{"compound": "Ba3Ru2OsO9", "space_group": "R-3m", "method": "DFT-r2SCAN", "Os quadrupolar coupling constant C_Q (absolute value) [MHz]": 50.4, "highest Os NQR frequency [MHz]": 25.2}
{"compound": "CaIrSi3", "space_group": "I4mm", "method": "DFT-r2SCAN", "Ir quadrupolar coupling constant C_Q (absolute value) [MHz]": 163, "highest Ir NQR frequency [MHz]": 81.4}
{"compound": "VAu4", "space_group": "I4/m", "method": "DFT-r2SCAN", "Au quadrupolar coupling constant C_Q (absolute value) [MHz]": 57.1, "highest Au NQR frequency [MHz]": 28.6}
{"compound": "BaCoIrAs2", "space_group": "I-4m2", "method": "DFT-r2SCAN", "Co quadrupolar coupling constant C_Q (absolute value) [MHz]": 3.49, "highest Co NQR frequency [MHz]": 0.745, "electric field gradient V_zz at Ir [×10²¹ V/m²]": 7.93, "Ir quadrupolar asymmetry parameter η_Q": 0.01, "Ir quadrupolar coupling constant C_Q (absolute value) [MHz]": 156, "highest Ir NQR frequency [MHz]": 78.2}
{"compound": "ZrIrGa4", "space_group": "Cmcm", "method": "DFT-r2SCAN", "Ir quadrupolar coupling constant C_Q (absolute value) [MHz]": 291, "highest Ir NQR frequency [MHz]": 146}
{"compound": "Ba2PdPt4Ge3", "space_group": "P-4m2", "method": "DFT-r2SCAN", "Pd quadrupolar coupling constant C_Q (absolute value) [MHz]": 4.31, "highest Pd NQR frequency [MHz]": 1.29}
{"compound": "BaAuPuS3", "space_group": "Cmcm", "method": "DFT-r2SCAN", "Au quadrupolar coupling constant C_Q (absolute value) [MHz]": 206, "highest Au NQR frequency [MHz]": 111}
{"compound": "Mn2Pd9Au", "space_group": "P4/mmm", "method": "DFT-r2SCAN", "Au quadrupolar coupling constant C_Q (absolute value) [MHz]": 22.9, "highest Au NQR frequency [MHz]": 11.4}
{"compound": "Ta2Au", "space_group": "Fmmm", "method": "DFT-r2SCAN", "Au quadrupolar coupling constant C_Q (absolute value) [MHz]": 353, "highest Au NQR frequency [MHz]": 182}
{"compound": "SrIrZnGa", "space_group": "R3m", "method": "DFT-r2SCAN", "Ir quadrupolar coupling constant C_Q (absolute value) [MHz]": 424, "highest Ir NQR frequency [MHz]": 212}
{"compound": "Sc6IrSb2", "space_group": "P-62m", "method": "DFT-r2SCAN", "Sb quadrupolar coupling constant C_Q (absolute value) [MHz]": 4.53, "highest Sb NQR frequency [MHz]": 1.36}
{"compound": "CsAuSe3", "space_group": "C2/c", "method": "r²SCAN+rVV10", "Au quadrupolar coupling constant C_Q (absolute value) [MHz]": 625, "highest Au NQR frequency [MHz]": 313}
{"compound": "Ba2IrCuGa6", "space_group": "R-3m", "method": "DFT-r2SCAN", "Ir quadrupolar coupling constant C_Q (absolute value) [MHz]": 170, "highest Ir NQR frequency [MHz]": 85.0}
{"compound": "LaCu", "space_group": "Cmcm", "method": "DFT-r2SCAN", "Cu quadrupolar coupling constant C_Q (absolute value) [MHz]": 27.9, "highest Cu NQR frequency [MHz]": 14.2}
{"compound": "CuHgZnF6", "space_group": "C2/c", "method": "r²SCAN+U", "Hg quadrupolar coupling constant C_Q (absolute value) [MHz]": 210, "highest Hg NQR frequency [MHz]": 105}
{"compound": "MgAuZn2", "space_group": "Pmmn", "method": "DFT-r2SCAN", "Au quadrupolar coupling constant C_Q (absolute value) [MHz]": 66.9, "highest Au NQR frequency [MHz]": 34.3}